W(CO)₆ adsorbed on bare θ-TaN(0001), ending in Ta, undissociated, 1.12 molecules/nm² by r²SCAN+rVV10 (remark: the surface is metastable, as it has a lower form) -> d_min(W_ads-Ta_surf) 2.79 Å, d_min(C_ads-Ta_surf) 2.02 Å, d_min(O_ads-Ta_surf) 2.14 Å, largest Δd(W-C) on adsorption 0.350 Å, largest Δd(C-O) on adsorption 0.331 Å